DFT results

When V_Ge near the SiO₂/Si₀.₇₅Ge₀.₂₅(110) interface with Si₀.₇₅Ge₀.₂₅ coherently strained to Si (2.9 Å into Si₀.₇₅Ge₀.₂₅ from interface no. 1, site having 1 Ge and 3 Si atoms as bonding partners) is calculated with HISS (remark: one site in one model; one charge is only metastable; a nearby site is lower; a lower state of another sort isn't counted; not converged with the cell's size; the same calculation in HSE06 missed its lab check), the ε(+1/0) − E_VBM, Si₀.₇₅Ge₀.₂₅ is -0.05 eV.